crystal	case	theory	Si-O distance (forming bond) [Å]	Si-O Mayer bond order (forming bond)
transition state of the gas-phase reaction Si(OCH3)3(CH2CH2CH3) + Si(OH)3(Si(OH)3) → Si(OCH3)2(Si(OH)3)(CH2CH2CH3) + Si(OH)3(OCH3)	singlet path; second reactant: a molecular model of an oxygen vacancy, which is an Si-Si bond; surface modeled: silica	ωB97X-D3(BJ)	1.78	0.68